A Cl atom (bonded to Ta; Cl-Ta 2.32 Å; one of 2 alike) of intact adsorbed TaCl5 on monoclinic HfO2(-111) hydroxylated to 2.3 bridged and 2.3 terminal OH groups/nm² (surface concentration Γ = 0.76 nm⁻²) was studied in r2SCAN ΔSCF on r2SCAN+rVV10 geometries (remark: not checked against measurements; a bond of the surface opens), where its core-level Cl 2p3/2 binding-energy shift relative to Cl bonded to Ta in gaseous TaCl5, a mean over 5 such atoms equals -1.89 eV, its initial-state contribution to the Cl 2p3/2 core-level shift relative to Cl bonded to Ta in gaseous TaCl5, a mean over 5 such atoms equals -0.80 eV and its final-state component of the Cl 2p3/2 core-level shift (CLS) vs. Cl bonded to Ta in gas-phase TaCl5, mean of 5 such atoms equals -1.09 eV.
Within r2SCAN+rVV10//rev-vdW-DF2, the reaction Ru(EtCp)2(g) + AlH3(N(CH3)3)(g) → RuAl(s) + 23/18 EtCpH(g) + 1/18 N(CH3)3(g) + 17/18 CH3NCH2(g) + 3 C2H4(g) (EtCpH: 1-ethylcyclopentadiene) (remark: this method missed its lab check, putting depositions too far uphill) is found to have a ΔEel for the reaction of 1.39 eV, a ΔG_rxn (200 °C, each gas at 1 bar) of -1.43 eV, a ΔG_rxn (300 °C, each gas at 1 bar) of -1.99 eV and a ΔG_rxn (400 °C, each gas at 1 bar) of -2.56 eV.
the reaction Ni(dmap)2* → Ni(dmap)* + dmap* on Ni/Si-terminated NiSi(111) precovered with 7.8 Ni per nm² (1.54 nm² cell, dmap: 1-dimethylamino-2-propoxide) was studied in r2SCAN+rVV10//rev-vdW-DF2 (remark: the same calculation in rev-vdW-DF2 missed its lab check on clean surfaces' barriers; the barrier may be too high, as the path starts above the reactants' lowest state; DFT didn't follow the whole path), where its ETS − EIS, with the adsorbed reactant as initial state equals 0.28 eV and its transition-state energy referenced to the vapour-phase reactant equals -3.35 eV.
Within DFT-r2SCAN, a Ge_Al-Ca_Al pair in sapphire (Al2O3) (minimum-energy configuration at every charge state) (remark: not checked against measurements) is found to have a (+/0) charge transition level above the VBM of 0.11 eV, a dε(+1/0)/dP, referenced to the VBM of -4 meV/GPa and a rate of change with pressure of EC − ET for the (+1/0) level of 54 meV/GPa.
N-site S at an a-type TED in AlN in P6_3mc, #186 (Burgers vector 1/3⟨11-20⟩, line along [0001], glide plane (1-100), core structure: 4 ring, one defect per 10.0 Å of line) was studied in DFT-r2SCAN (remark: this method missed its lab check in Si; the clean core has a lower form, which was corrected for; the core shifts or is rebuilt, so it depends on the defects' spacing), where its Eb to the dislocation (Eb > 0 attractive), EF − E_VBM = 0.56 eV equals 2.52 eV and its Eb to the dislocation (Eb > 0 attractive), EF − E_VBM = 3.09 eV equals 2.90 eV.
the first intermediate in the aqueous cleavage of the Si-Si bond of Si(OH)2-Si on an edge of a ten-atom cage cut from silicon and capped with H, as on a (100) face (a cluster model of silicon) by OH⁻ with N(CH3)4⁺ (3 further explicit waters, etchant at 1 mol/L, its parts already together, associative path; at this point: adduct) was studied in B3LYP-D4/C-PCM, where its Si–Si(leaving group) distance equals 2.500 Å.
Within DFT-r2SCAN, the point defect F_i in WSi2 in I4/mmm, #139 (alternative low-energy configuration, F coordinated to 1 Si and 2 W, 1.04 Å from the closest Si site of the defect-free lattice) is found to have a shortest F-Si interatomic distance of 1.69 Å and a shortest F-W interatomic distance of 2.14 Å.
gaseous SbCl2(OMe2) (name: dichloro(dimethyl ether)antimony) was studied in ωB97M-V//ωB97X-D3(BJ) (remark: not checked against measurements; a ground state's spin is unsure), where its adiabatic electron affinity (anion is a weakly bound complex of fragments) equals 1.85 eV.
the reaction CoH(PF3)* → Co(PF3)* + H* on Co/Si-terminated CoSi2(110) was studied in RPBE//rev-vdW-DF2 (remark: this method puts whole depositions too far uphill), where its ΔE_rxn (species adsorbed separately) equals -0.68 eV.
Within LAK on r2SCAN geometries, an O atom (bonded to 2 Ga and 1 Zn; 3.72 Å from the defect) at an O vacancy with one H 2.4 Å away (charge -1; as H on metal; the missing O was bonded to 1 Ga and 2 Zn; the metals nearest to the vacant site are Ga at 1.4 Å, Zn at 1.6 Å, Zn at 1.7 Å, Ga at 3.3 Å and Ga at 3.4 Å) in gallium zinc oxide (amorphous, 1 Ga per 1 Zn) (remark: such values missed their lab check; a learned potential made the glass; metals trap two of the electrons) is found to have a ¹⁷O C_Q of 5.84 MHz.
Within rev-vdW-DF2, H_int inside the layer in free-standing GaSe monolayer (remark: such values missed their lab check) is found to have a (+/−) charge transition level above the VBM of 1.18 eV, a (+/−) charge transition level below the CBM of 0.69 eV and a vacuum-aligned ε(+1/-1) of -4.84 eV.
Within optB88-vdW//rev-vdW-DF2, Cl loss from adsorbed CoCl2 to give CoCl* and Cl* on Al/Co-terminated CoAl(110) with 14.3 atoms/nm² of predeposited Al (A = 0.91 nm²) (remark: the same calculation in rev-vdW-DF2 missed its lab check on clean surfaces' barriers) is found to have a transition-state energy referenced to the vapour-phase reactant of -4.41 eV.
Within DFT-r2SCAN, the point defect Pd_Zr in monoclinic ZrO2 (net magnetization 0 μB (q = 0), 1 μB (q = -1)) (remark: from an extrapolated curve; such barriers missed their lab check, and real ones can be far lower) is found to have an Eb,n (classical, CC diagram, q = 0 before capture) of 0.45 eV.
the wet-chemical oxidation of the germanium–tin bond in Ge(OH)3–SnH3 (GeSn cluster model) by aqueous peracetic acid (explicit solvation by 3 extra H2O, etchant conc. 1 M, nonconcerted oxidation, alternate mechanism to the lowest found) was studied in LC-ωPBE-D3(BJ)/SMD//B3LYP-D4 (remark: this method missed its lab check), where its activation free energy at 25 °C (largest rise from the reactants or any earlier minimum) equals 133.2 kJ mol⁻¹.
The point defect Fe_N in Ta4N3 in I4/mmm, #139 (ordered-vacancy NaCl-type structure, most stable of the symmetry-inequivalent sites) was studied in RPBE on r2SCAN geometries (remark: not checked against measurements), where its solution energy of Fe relative to bulk Fe and N2 equals 4.92 eV.
Within ωB97X-D3(BJ), the bound product complex of Co(acac)2 reacting with SiH2Cl2 in the gas phase to Co(acac)Cl and SiH2ClOC(CH3)(CHC(CH3)(O)) (quartet; acac: acetylacetonate) is found to have a distance between the Co and O atoms whose bond is broken in the reaction of 3.05 Å, a Mayer bond index of the Co-O bond that the reaction cleaves of 0.00, a distance between the Si and Cl atoms whose bond is broken in the reaction of 3.59 Å, a Mayer bond index of the Si-Cl bond that the reaction cleaves of 0.04, a Co–Cl separation for the bond created by the reaction of 2.23 Å and a Mayer bond order for the cobalt–chlorine bond established in the course of the reaction of 0.74.
Ge silicate Ge-O scission by H2O2(aq) (cluster model GeF3-OSi(OH)3, no O-O scission) (1 M etchant, 3 more waters treated explicitly, associative channel) was studied in ωB97M-V/C-PCM//B3LYP-D4 (remark: this method missed its lab check; the change with temperature is unreliable; counts from a minimum that may not be reached), where its log10 of the reaction rate per bond in 1/s from the Eyring equation at 80 °C with 1 M etchant equals 5.6.
Within LAK on r2SCAN geometries, a Zn atom (bonded to 4 O; 2.73 Å from the defect) at interstitial H (charge -1; as a hydroxyl; nearest metals In at 2.4 Å, In at 2.6 Å, Zn at 2.7 Å, Zn at 2.7 Å and In at 2.8 Å) in indium zinc oxide (amorphous, 2 In per 1 Zn) (remark: such values missed their lab check; a learned potential made the glass; it may ionize in a larger cell; metals trap two of the electrons, and in HSE06 such forms are almost never as stable as charge +1) is found to have a C_Q(⁶⁷Zn) of 20.9 MHz.
An O atom (bonded to 3 In at 2.09 to 2.15 Å) in indium gallium oxide (amorphous, 3 In per 1 Ga) (pristine, quenched model 5) was studied in r2SCAN with semicore states (remark: such values missed their lab check; a learned potential made the glass), where its ¹⁷O C_Q equals 4.83 MHz.
HCOOH adsorbed on Ru(0001) precovered with 2.9 tmm per nm² (1.02 nm² cell, tmm: trimethylenemethane) was studied in rev-vdW-DF2, where its net Bader charge of the adsorbate equals -0.72 e, its ΔWF on adsorption equals 0.05 eV and its highest harmonic wavenumber of the adsorbate equals 3513 cm⁻¹.
Within LAK ΔSCF on r2SCAN geometries, an O atom (neighbours Ga at 1.82 Å (which has 4 O), Ga at 1.95 Å (4 O), Zn at 1.99 Å (4 O)) in gallium zinc oxide (amorphous, 5 Ga per 1 Zn) (pristine, quenched model 6) (remark: not checked against measurements; a learned potential made the glass) is found to have an EB(O 1s) − ⟨EB(O 1s, defect-free film)⟩ of -0.12 eV.
The adsorbed product of the step O-H* + O-B(OH)2* → (O)2B(OH)* + H2O (earlier: BCl3 binds at O-H and loses Cl as HCl, then H2O replaces the grafted group's Cl with OH, releasing HCl (twice)) on am-SiO2 with a surface OH concentration of 4.1 per nm² (surface concentration Γ = 0.69 nm⁻²) was studied in r2SCAN on r2SCAN+rVV10 geometries (remark: one small patch, and a learned potential made the glass; the surface is metastable, as it has a lower form; the product may have lower forms), where its adsorption-induced vacuum level shift ΔE_vac (relative to the surface without adsorbate) equals 0.22 eV.
Si–O bond cleavage in Si(OSiH3)F2-OSiH3 (SiO2 cluster model) by HF with acetic acid in aqueous solution (extra explicit H2O: 3, etchant: 1 mol/L, preassociated, mechanism: associative) was studied in ωB97M-V/C-PCM//B3LYP-D4 (remark: this method missed its lab check), where its relative Gibbs energy of the post-reaction complex (25 °C, separated reactants as zero) equals 31.7 kJ mol⁻¹.
Within RPBE on rescaled r2SCAN geometries, an extra O atom in amorphous Ni60Nb40 (mean over cells, without zero-point energy) (remark: not checked against measurements; an unconverged hop may be higher; for H in metallic glasses such barriers are mostly above the measured ones; a learned potential made the glass) is found to have an Ea,perm (per atom, vs. triplet O2 gas) of -1.34 eV.
Interstitial H in InAl3P4 in P-43m (an ordered alloy, in the growth that favours it most, with chemical potentials relative to the elements of -0.71 eV for H) was studied in r2SCAN with HSE06 band edges (remark: a lower state may be missing; not checked against measurements), where its E_f(q = +1, EF = E_VBM) equals 0.80 eV, its E_f(q = 0, EF = E_VBM) equals 2.72 eV, its E_f(q = -1, EF = E_VBM) equals 3.54 eV and its formation energy with the Fermi level at midgap equals 2.00 eV.
Within ωB97M-V/C-PCM//B3LYP-D4, Si cluster model Si(SiH3)F2-H undergoing Si-H oxidation by aqueous ClO⁻ (reactants plus 3 explicit H2O, etchant conc. 1 M, multistep oxidative route) (remark: this method missed its lab check; the change with temperature is unreliable; only the oxidant's O transfer was searched, and its Cl transfer may be much faster) is found to have a log10 of the reaction rate per bond in 1/s from the Eyring equation at 80 °C with 1 M etchant of 4.5.
the aqueous cleavage of the In-N bond of InF2(H2O)-NHIn(OH)2(H2O) (a cluster model of InN) by HF2⁻ (3 further explicit waters, etchant at 1 mol/L, a path on which the metal first binds the new group) was studied in LC-ωPBE-D3(BJ)/SMD//B3LYP-D4 (remark: this method missed its lab check; the change with temperature is unreliable; the metal has fewer neighbors than in many solids, so may react far more easily than its film; the metal may hold too few waters; ωB97M-V's barriers on metals are below measured ones; forms with a further bridge, which can be much lower, were left out), where its log10 of the reaction rate per bond in 1/s from the Eyring equation at 80 °C with 1 M etchant equals 1.7.
Within DFT-r2SCAN, In on Ga's site next to interstitial N in wurtzite GaN in P63mc (net spin 1 μB at charge 0 and 0 μB at charge -1) (remark: the pair isn't bound at some charges; such energies were too low in their lab check) is found to have a vertical optical ionization energy, electron to the conduction band, initial charge state -1 of 1.09 eV and an Eem for hole capture at q = -1 (vertical, if radiative) of 1.28 eV.
a near-interface O vacancy complexed with 2 F atoms at a-HfO2/monolayer WS2 (1.1 Å deep in a-HfO2, measured from interface 1) was studied in r2SCAN+rVV10 (remark: one site in one model; the defect moves or rebonds away from this site; a lower structure may be missing; not checked against measurements), where its reaction energy for passivation exchanging atoms with gas-phase F2, Fermi level at mid-gap of monolayer WS2, exothermic negative equals -7.63 eV and its passivation reaction energy (negative if exothermic) from 2 HF, releasing H2 (Fermi level at mid-gap of monolayer WS2) equals -2.00 eV.
An H atom (of a hydroxyl; nearest O at 0.993 and 1.76 Å; its O has In at 2.16 Å (which has 6 O), Zn at 2.21 Å (5 O), In at 2.27 Å (6 O)) at interstitial H (charge -1; as a hydroxyl; nearest metals Zn at 2.4 Å, Ga at 2.4 Å, In at 2.6 Å, In at 2.8 Å and Zn at 3.0 Å) in amorphous phase of In-Ga-Zn-O with 2:1:3 cation stoichiometry was studied in LAK on r2SCAN geometries (remark: such values missed their lab check, which had only other elements; a learned potential made the glass; metals trap two of the electrons, and in HSE06 such forms are almost never as stable as charge +1), where its ²H QCC (C_Q) equals 0.208 MHz and its EFG asymmetry parameter η equals 0.06.
CH3CH(CH3)O* dissociation to CH3CHCH3* + O* on the TiN(100) surface exposing both N and Ti was studied in harmonic transition-state theory on rev-vdW-DF2 (remark: this method missed its lab check on barriers), where its log10 of the forward rate coefficient in s⁻¹ at 200 °C equals -4.0, its log10 of the forward rate coefficient in s⁻¹ at 300 °C equals -0.8, its log10 of the forward rate coefficient in s⁻¹ at 400 °C equals 1.5 and its log10 of the reverse reaction rate per site in s⁻¹ at unit coverages and 300 °C equals 1.8.
A V_Ga-Si_Ga pair in zinc-blende GaAs (charge -1, spin 1/2, about C1 symmetry, nucleus: As with 4 Ga at 2.45 to 2.48 Å, 4.08 Å from the atom with the most spin) was studied in DD-PBE0 on HSE06 geometries (remark: the sign means little, as η is near 1), where its quadrupole coupling constant e²qQ/h of ⁷⁵As equals 7.13 MHz.